AuCu₃Sn₄ (C2/m, no. 12), (010) facet, 10.7 Å film
functional: DFT (PBE)
DOS near EF (about ±0.2 eV): 0.390 states/eV per atom

CrW₃C₂N₂ (Fmm2, no. 42), under -2.4% of biaxial strain in the (001) plane (on the ordered crystal's own axes)
functional: DFT (PBEsol)
lattice parameter a: 5.409 Å
b lattice parameter: 5.530 Å
lattice parameter c: 9.995 Å

In4PAs2Sb (R3m), Si substituting for Sb, 1 in 4
functional: DFT (r2SCAN)
remark: doubtful: the moment doesn't fit the electron count, so bands are partly filled on this k-mesh
calculated energy of the lowest unoccupied state relative to the highest occupied state: 0.000 eV

InGa₂Al₂P₅ (Imm2, no. 44), (100) facet, 5.9 Å film
functional: DFT (PBEsol)
electron affinity: 5.11 eV

Sc₄InN₅ (I4/mmm, no. 139), (110) facet, 4.5 Å film
functional: r2SCAN+D3(BJ)-ATM
calculated band gap: 1.48 eV

4H-SiC (P6₃mc, no. 186), Sb substitutional on Si (site 1 of 2), 1 in 16
functional: DFT (PBEsol)
remark: doubtful: it includes the strain energy of another functional's geometry
substitution energy: 4.85 eV

B3P2Sb (P3m1), neutral Sb interstitial, 24-atom cell, from the pure elements
functional: DFT-LDA
remark: doubtful: it includes the strain energy of another functional's geometry
ΔEf: 6.25 eV

BaGe₃ (P6₃/mmc, no. 194), (10-11) facet, 11.5 Å film
functional: PBEsol+D3(BJ)
DOS near EF (about ±0.2 eV): 0.247 states/eV per atom

Y₂PCl₃ (P4/mmm, no. 123), Ge substitutional on P, 1 in 4
functional: DFT (PBEsol)
remark: doubtful
DOS near EF (about ±0.4 eV): 0.189 states/eV per atom

Mg₆SiSn₂ (Immm, no. 71), (001) facet, 21.0 Å film
functional: DFT (PBEsol)
VBM depth below vacuum: 3.94 eV

CoAgSb2 (P-3m1)
functional: SevenNet-0 (machine-learned potential)
remark: without LO-TO splitting
highest Γ-point phonon frequency: 152 cm-1

CoCdAs (P4/nmm, no. 129), (100) facet, 6.0 Å film
functional: MACE-MPA-0 (machine-learned potential)
surface formation energy: 0.63 J m-2